Simulation summary

[r2SCAN with the coupling to phonons] Sc6CN2 [C2/m, monoclinic]: γ (r2SCAN) = 13.61 mJ/(mol K²)
[r2SCAN with the coupling to phonons] cubic Ti2C: γ (r2SCAN) = 3.22 mJ/(mol K²)
[r2SCAN with the coupling to phonons] Ti4MgN5 [I4/m, tetragonal]: γ (r2SCAN) = 8.88 mJ/(mol K²)
[r2SCAN with the coupling to phonons] ScBC [P63/mmc, hexagonal]: γ (r2SCAN) = 0.96 mJ/(mol K²)
[r2SCAN with the coupling to phonons] V2TaC [Cmcm, orthorhombic]: γ (r2SCAN) = 7.16 mJ/(mol K²)
[r2SCAN with the coupling to phonons] Sn5Cu6Y3 [Immm, orthorhombic]: γ (r2SCAN) = 10.75 mJ/(mol K²)
[r2SCAN with the coupling to phonons] AuSmAs2 [Pnma, orthorhombic]: γ (r2SCAN) = 1.34 mJ/(mol K²)
[r2SCAN with the coupling to phonons] BeZr2As [P21/m, monoclinic]: γ (r2SCAN) = 5.72 mJ/(mol K²)
[r2SCAN with the coupling to phonons] Al5Ti2Hf [I4/mmm, tetragonal]: γ (r2SCAN) = 13.66 mJ/(mol K²)
[r2SCAN with the coupling to phonons] Al4CaSr [F-43m, cubic]: γ (r2SCAN) = 8.52 mJ/(mol K²)
[r2SCAN with the coupling to phonons] Sc2LiO3 [Immm, orthorhombic]: γ (r2SCAN) = 5.15 mJ/(mol K²)
[r2SCAN with the coupling to phonons] Nb4SnC2 [Cmcm]: γ (r2SCAN) = 15.33 mJ/(mol K²)